Calculated properties

Calculations on Au7Sn [Fm-3m] (using the Pt7Sn cell parameters) with r²SCAN yield an intrinsic resistivity at 300 K of 9.0 uOhm cm. With GGA-PBEsol, we obtain for Cu2P [Fm-3m] an intrinsic resistivity at 300 K of 6.7 uOhm cm. Calculations on Sc2Zn3Zr [P4/mmm] with GGA-PBEsol yield an intrinsic resistivity at 300 K of 48.3 uOhm cm. When unstrained IrO2 (P42/mnm) is measured, the resistivity is 50 μΩ cm (300 K). With GGA-PBEsol, we obtain for IrO2 [P42/mnm] (uniaxial [110] strain of +2%, laterally clamped) an intrinsic resistivity at 300 K of 8.8 uOhm cm. Calculations on Mg3Rh4Ti [R-3m] with GGA-PBEsol yield an intrinsic resistivity at 300 K of 6.9 uOhm cm. Calculations on AgIn [I41/amd] with GGA-PBEsol yield an intrinsic resistivity at 300 K of 10.0 uOhm cm. With GGA-PBEsol, we obtain for AgCu2S4Si [I-42m] an intrinsic resistivity at 300 K of 78.4 uOhm cm. Calculations on Ga3ZnZr2 [R-3m] with GGA-PBEsol yield an intrinsic resistivity at 300 K of 32.3 uOhm cm. Calculations on CaCuPd [Imma] with r²SCAN yield an intrinsic resistivity at 300 K of 8.1 uOhm cm. Calculations on NW3 [P6322] (using the Ti3N cell parameters) with GGA-PBEsol yield an intrinsic resistivity at 300 K of 56.4 uOhm cm. Calculations on LiAg2Al [Fm-3m] with r²SCAN yield an intrinsic resistivity at 300 K of 4.8 uOhm cm. With GGA-PBEsol, we obtain for AuRhScZn [Pmmm] an intrinsic resistivity at 300 K of 13.5 uOhm cm. Calculations on Al3CoTa2 [R-3m] (at p = 5 GPa) with GGA-PBEsol yield an intrinsic resistivity at 300 K of 33.2 uOhm cm. Calculations on Al4MgSr [P6/mmm] with GGA-PBEsol yield an intrinsic resistivity at 300 K of 16.5 uOhm cm. With GGA-PBEsol, we obtain for GaPtZn2 [P63/mmc] an intrinsic resistivity at 300 K of 13.1 uOhm cm. Calculations on Ga2Pd2YZn [P-3m1] with GGA-PBEsol yield an intrinsic resistivity at 300 K of 29.5 uOhm cm.